First-principles data

## TaNb4Ir5 (P4/mmm)
r²SCAN results
Ta 5d PDOS per atom integrated over occupied states: 3.9
band center ε_5d − EF of occupied Ta states: -3.05 eV
Nb 4d PDOS per atom integrated over occupied states: 4.2
band center ε_4d − EF of occupied Nb states: -2.71 eV
Ir 5d PDOS per atom integrated over occupied states: 7.9
band center ε_5d − EF of occupied Ir states: -3.26 eV

## C11H12ClO4P (P-1)
HSE results
calculated smallest valence-to-conduction band separation at the same k-point: 3.53 eV
calculated band-gap energy (incl. SOC): 3.53 eV

## Mg4HfZn5 (P4/mmm)
r²SCAN results
plasma energy: 5.45 eV
rms Fermi velocity ⟨v_F²⟩^(1/2): 8.14 ×10⁵ m/s
figure of merit ρ0λ: 14.4 ×10⁻¹⁶ Ω m²
lowest plasma frequency ωp: 4.40 eV
plasma frequency along the direction where it is highest: 5.91 eV
product of resistivity and electron mean free path along the most favourable axis: 12.8 ×10⁻¹⁶ Ω m²

## BaFeSn2F8 (P-1)
r²SCAN+U results
formation energy from the elements: -2.83 eV per atom

## PdAu4In (C2/m)
r²SCAN results
N(EF) with SOC: 0.30 per eV per atom

## NaHg (Cmcm)
r²SCAN results
formation energy from the elements: -0.27 eV per atom
observed: formation enthalpy -0.221 eV/atom (298 K)

## Tl2USnSe4 (P2/m)
r²SCAN+rVV10 results
magnetisation μ0M: 0.099 T

## Li5BiS4 (Immm)
r²SCAN shifted to the HSE06 gap + spin-orbit coupling results
refractive index along the a axis at 589 nm: 3.03
refractive index along the b axis at 589 nm: 3.18
refractive index n in the crystallographic c direction at λ = 589 nm: 2.74